Calculated properties

We ran r2SCAN on Au8Ge2Bi (C2/m) and found that its E_form is 0.1 eV atom⁻¹. We ran r2SCAN on Sr2NiCu3Sn4 (P-4m2) and found that its real dielectric function ε_1(633 nm) is -6.7 and its Im(ε) at 633 nm is 9.7. We ran r²SCAN+rVV10 on La6As5Se (C2/m) and found that its elastic stiffness constant C44 is 59.7 GPa, its elastic stiffness constant C55 is 59.5 GPa, its elastic stiffness constant C66 is 45.2 GPa, its elastic stiffness constant C15 is -20.2 GPa, its elastic stiffness constant C25 is 20.3 GPa and its elastic stiffness constant C35 is 0.1 GPa. When C14H19N2O2 (Cc) is calculated with r²SCAN+rVV10, the mean atomic volume is 9 Å^3/atom. When Tl2NiCrF6 (I4/mmm) is calculated with HSE06, the calculated E_g^dir is 2.62 eV and the bandgap calculated with spin–orbit coupling (SOC) is 2.32 eV. We ran r2SCAN on Nb2Au (Fmmm) and found that its bulk modulus K is 180 GPa. We ran r2SCAN on Zr4CoPt (I422) and found that its DOS at the Fermi level (SOC included) is 1.10 per eV per atom and its cohesive energy per atom with spin-orbit coupling (SOC) is 5.84 eV atom⁻¹. We ran r²SCAN+rVV10 on Cs3PaPu3Se8 (R-3m) and found that its density of states effective mass for electrons is 16 m₀, its conduction band effective density of states N_c at 300 K is 1.6e+21 cm^-3, its separation between the lowest conduction band and the next one of the same spin is 0.01 eV, its exchange splitting between the conduction band minima of the two spin channels is 0.78 eV, its effective hole mass for density of states calculations is 7.9 m₀ and its valence band effective density of states N_v at 300 K is 5.5e+20 cm^-3. We ran r2SCAN on Sc6PtZn5 (Cmmm) and found that its CIE 1976 lightness is 74, its color coordinate a* is 0.00, its colour coordinate b* is 5 and its chroma C* is 5. We ran r2SCAN on zinc metavanadate (Amm2) and found that its average atomic basin volume of zinc from Bader analysis is 10.3 Å^3, its average atomic basin volume of vanadium from Bader analysis is 7.1 Å^3 and its average atomic basin volume of oxygen from Bader analysis is 16.9 Å^3. We ran r2SCAN on VMnNi6 (P4/mmm) and found that its intraband plasma frequency is 3.00 eV, its RMS Fermi velocity is 2.52 ×10⁵ m/s, its λ × ρ_0 is 17.5 ×10⁻¹⁶ Ω m², its minimum plasma frequency is 2.37 eV, its maximum plasma frequency is 3.27 eV and its resistivity × MFP along the best axis is 15.4 ×10⁻¹⁶ Ω m². When Na2MnSe2S (C2/m) is calculated with r2SCAN, the Mn-site V_zz is 0.78 ×10²¹ V/m², the Mn quadrupolar asymmetry parameter η_Q is 0.35, the magnitude of C_Q(Mn) is 6.21 MHz, the Mn NQR frequency ν_NQR (highest line) is 1.82 MHz, the Se-site V_zz is -23.4 ×10²¹ V/m² and the Se quadrupolar asymmetry parameter η_Q is 0.18. When CsRb2K3F6 (C2/m) is calculated with r2SCAN, the energy above hull (E_hull) is 15 meV atom⁻¹, the E_coh per atom is 3.72 eV atom⁻¹ and the mass per unit volume is 3.47 g/cm³. When C9H11NO6S (P-1) is calculated with r²SCAN+rVV10, the bulk modulus K is 16 GPa. We ran r2SCAN on Au3Ga (Cmcm) and found that its CIE 1976 lightness is 88, its color coordinate a* is -1, its colour coordinate b* is 2 and its chroma C* is 2. When Ca4Ni3In16 (P4/mmm) is calculated with r2SCAN, the E_form is -0.4 eV atom⁻¹.